First-principles data

Calculations on the magnesium tin oxide MgSn₂O₅ (space group #63) with DFT-PBEsol yield a formation energy of -2.0 eV per atom. With DFT-PBE, we obtain for the barium ruthenium tin oxide Ba₃Ru₂SnO₉ (space group #65) a formation energy of -1.9 eV per atom. Calculations on TaInLaKO₆ (space group #99) with MACE-MPA-0 (machine-learned potential) yield a formation energy of -2.7 eV per atom. Calculations on PtSiCSn (space group #156) with DFT-PBE yield a formation energy of 0.1 eV per atom. Calculations on the copper zinc titanium sulfide Cu₂ZnTiS₄ (space group #121) with optB88-vdW (remark: doubtful: it includes the strain energy of another functional's geometry) yield a formation energy of -0.9 eV per atom. Calculations on Zr₂CN (space group #156) with LAK (remark: doubtful: it includes the strain energy of another functional's geometry) yield a formation energy of -1.4 eV per atom. With DFT-PBEsol, we obtain for SnGeSi6 (space group Pm) a formation energy of 0.1 eV per atom. With DFT-PBEsol, we obtain for the lanthanum molybdenum oxide La₂MoO₆ (space group #121) a formation energy of -3.0 eV per atom. Calculations on Hg₆Se₅Te (space group #156) with DFT-PBE yield a formation energy of -0.2 eV per atom. Calculations on Si₃CGe₂ (space group #8) with SCAN (remark: doubtful: it includes the strain energy of another functional's geometry) yield a formation energy of 0.3 eV per atom. Calculations on ordered Si₀.₅Sn₀.₅ (space group #221) with RPBE (remark: doubtful: it includes the strain energy of another functional's geometry) yield a formation energy of 0.5 eV per atom. With rev-vdW-DF2, we obtain for Pt₃Se₄Te₂ (space group #164) a formation energy of -0.4 eV per atom. With DFT-PBE, we obtain for NbSeTe (space group P-3m1) (remark: doubtful: it includes the strain energy of another functional's geometry) a formation energy of -0.6 eV per atom. Calculations on the V-Ni-Au compound VNiAu (space group #44) with DFT-PBEsol yield a formation energy of -0.1 eV per atom. With DFT-PBEsol, we obtain for ordered CdS₀.₆₂₅Se₀.₃₇₅ (space group #156) a formation energy of -0.6 eV per atom. With DFT-PBEsol, we obtain for the cobalt palladium boride CoPdB (space group #46) a formation energy of -0.1 eV per atom.